DFT results

| compound | space group | system | functional | remark | result | measured |
|---|---|---|---|---|---|---|
| Fe3Ru2Pt4Ni3 | No. 10 | - | r²SCAN | not the ground state; doubtful: it includes the strain energy of another functional's geometry | E_f -0.12 eV atom⁻¹ | - |
| chalcopyrite CdSiAs2 | I-42d | -1% uniaxial strain along [001] | HSE | - | cell parameter a 5.934 Å; c-axis lattice parameter 10.84 Å; density ρ 5.052 g/cm^3; mean NN distance 2.432 Å; minimum first-shell coordination distance d_min of As 2.359 Å; maximum first-shell bond length around arsenic 2.651 Å | unstrained CdSiAs2 (chalcopyrite, I-42d): a = 5.884, c = 10.882 Å (298 K), density = 5.117 g/cm³ (X-ray) |
| Hg2ZnTe3 | No. 71 | - | r²SCAN | - | density of states within about 0.2 eV of the Fermi energy 0.521 states/eV per atom | - |
| Ba2Ga2O5 | No. 74 | - | MACE-MPA-0 (machine-learned potential) | - | E_f -2.35 eV atom⁻¹ | - |
| Al2GaSb2As | No. 107 | - | LAK | - | density of states within about 0.2 eV of the Fermi energy 0.477 states/eV per atom | - |
| Cu2ZnPbS2Se2 | No. 42 | - | r²SCAN | - | θD^el 235.1 K | - |
| RuIrCo | No. 156 | - | PET-OMat-S (machine-learned potential) | - | bulk modulus B 244 GPa | - |
| Fe2Pd2Ni5 | C2/m | +3% biaxial strain in the (010) plane | r²SCAN | - | cell volume per atom 12.1 Å³/atom | - |
| Mg2Zn3S4Se | No. 119 | - | PBE0 | - | calculated direct gap Eg,dir 4.239 eV | - |
| Ba2CoNaN | No. 123 | - | PBEsol+DMFT | - | maximum long-time d-shell magnetic moment in the paramagnetic phase 0.790 μB; max. instantaneous d moment 1.697 μB; quasi-particle mass in units of the bare band mass 1.896 | - |
| FeTi2S4 | No. 216 | +3% biaxial strain in the (111) plane | GGA-PBEsol | - | calculated electronic band gap 0.00 eV | - |
| MgTl2Se4 | No. 111 | - | MS-B86bl | - | cell volume per atom 31.0 Å³/atom | - |
| Pb5Ge3O8 | No. 8 | - | MACE-MPA-0 (machine-learned potential) | - | cell volume per atom 19.3 Å³/atom | - |
| NbPtSSe3 | P3m1 | - | PBEsol+DMFT | - | calculated electronic band gap 0.00 eV | - |
| HfZrVTe6 | No. 8 | spins alternating (110) planes | r2SCAN+D3(BJ) | - | calculated electronic band gap 0.00 eV | - |
| Ba2Pd2TeSeO12 | No. 5 | on the lattice of Ca2Pd2TeSeO12 | GGA-PBEsol | - | mh* (harmonic average over directions) 2.126 m_e | - |
| NbVB6 | Cm | on the lattice of MnVB6 | SOGGA | - | calculated electronic band gap 0.00 eV | - |
| Ca3CoNb2O9 | No. 164 | - | PBEsol+SOC | - | magnetization M 0.20 μB/atom | - |
| Ba2MgMoO6 | No. 123 | P4/mmm order with 67% unlike pairs | PET-OMat-S+D3(BJ) (machine-learned potential) | - | energy difference ΔE with respect to the Fm-3m ordered configuration 85.71 meV/atom | - |
| Li2CdSi | No. 216 | on the lattice of Li2ZnSi | GGA-PBEsol | doubtful: the gap is so narrow that the bands may be crossed or inverted | calculated electronic band gap 0.11 eV | - |
| MoWO6 | No. 99 | -2.4% uniaxial strain along [110], other dimensions held | rev-vdW-DF2 | - | calculated direct gap Eg,dir 0.227 eV | - |
| HfZrTiSiSe8 | No. 82 | - | MACE-MPA-0+D3(BJ) (machine-learned potential) | without LO-TO splitting | highest-frequency Γ mode without LO–TO splitting 318 1/cm | - |
| MgCd2ZnTe4 | R3m | -2.25% biaxial strain in the (0001) plane | HSE | - | calculated electronic band gap 1.74 eV | - |
| Cs2NaTiCl6 | No. 225 | - | r²SCAN | doubtful: the average over energy may be far from the value at the Fermi level itself, and can even change the other way | density of states within about 0.2 eV of the Fermi energy 0.769 states/eV per atom | - |